r2SCAN predicts that a Ga atom (bonded to 4 O; 3.96 Å from the defect) at an O vacancy holding two H (charge 0; as two H on metals; the missing O was bonded to 2 Ga and 2 Zn; nearest metals Ga at 1.8 Å, Zn at 2.1 Å, Ga at 2.7 Å, Zn at 2.7 Å and Zn at 3.6 Å) in amorphous InGaZnO4 of low density (5.24 g/cm³) (remark: not checked against measurements; a learned potential made the glass; includes a lasting rearrangement of the glass; with the core hole its sign may differ) has an initial-state contribution to the Ga 1s binding energy shift from the average over Ga atoms in the defect-free film of -0.08 eV and an initial-state Ga 1s core-level binding energy shift relative to the same atom in the defect-free structure of -0.14 eV.